Computed values

Crystal; Space group; System; Method; Remark; Result
TaB2; P6/mmm; Cr migration by the interstitial mechanism; r²SCAN; -; "magnetic moment of Cr (in the lowest state) 0 μB; relaxation volume (in the lowest state) 20.3 Å³; shortest Cr-B distance (in the lowest state) 1.94 Å"
protonolysis reaction Sc(NH2)Cl2(g) + NH3(g) → Sc(NH2)2Cl(g) + HCl(g); -; -; CCSD(T)//ωB97X-D3(BJ); the same calculation in ωB97M-V missed its lab check on transition metals' reaction enthalpies; reaction enthalpy at 298 K 106.1 kJ/mol
hydroxylated anatase TiO2(001), with 4.7 terminal OH per nm²; -; "N atom (in C11H24N3Zr; bonded to 2 C and Zr; N-C 1.44 to 1.45 Å, N-Zr 2.11 Å) of reacted ZrCp(NMe2)3 (turned into C11H24N3Zr (with H from the slab, on O)), coverage 0.78 per nm²"; r2SCAN ΔSCF on r2SCAN+rVV10 geometries; "its lab check passed, but had no case like this; the real surface's full reconstruction is left out; other products may be lower"; core-level N 1s binding energy (from the vacuum level of the adsorbate-free surface, calibrated to one measured line) 402.43 eV
ZrSSe (Se-Zr-S from the bottom) on HfSe2 bilayer in AbC BcA stacking; -; stacking notation starts at the bottom, capitals mark anions, common in-plane lattice imposed on the layers; HSE06 on r2SCAN+rVV10 geometries; not checked against measurements; computed band gap 1.04 eV